Task: estimate the r2SCAN result for a Zn atom (neighbours O at 1.88, 1.94, 1.97 and 2.01 Å; nearest metal Ga at 2.98 Å; 5.96 Å from the defect) at an O vacancy holding one H (charge 0; as H on metal; the missing O was bonded to 4 Zn; nearest metals Zn at 1.7 Å, Zn at 2.0 Å, Zn at 2.3 Å, Zn at 2.7 Å and Zn at 3.2 Å) in amorphous Ga-Zn oxide (Ga:Zn = 1:2) (remark: not checked against measurements; a learned potential made the glass; it may ionize in a larger cell; the isotropic part lacks core polarization; this form is never the stable one in HSE06).
Answer: zinc-67 isotropic hyperfine constant 15.1 MHz, smallest-magnitude ⁶⁷Zn A-tensor principal component 13.7 MHz, principal ⁶⁷Zn HFCC (middle in magnitude) 14.3 MHz and ⁶⁷Zn hyperfine principal value (largest in magnitude) 17.2 MHz

Q: What does LAK on r2SCAN geometries give for a Zn atom (neighbours O at 1.81, 1.82 and 2.05 Å; nearest metal Ga at 2.94 Å; 2.38 Å from the defect) at an O vacancy (charge +1; the missing O was bonded to 2 Ga and 1 Zn; nearest metals Ga at 1.8 Å, Ga at 1.8 Å, Zn at 2.4 Å, Ga at 3.9 Å and In at 3.9 Å) in amorphous InGaZnO₄ (a-InGaZnO₄) (remark: not checked against measurements; a learned potential made the glass; the isotropic part lacks core polarization; this form is never the stable one in HSE06)?
A: The zinc-67 isotropic hyperfine constant is -11.4 MHz, the smallest-magnitude ⁶⁷Zn A-tensor principal component is -8.2 MHz, the principal ⁶⁷Zn HFCC (middle in magnitude) is -11.7 MHz and the ⁶⁷Zn hyperfine principal value (largest in magnitude) is -14.3 MHz.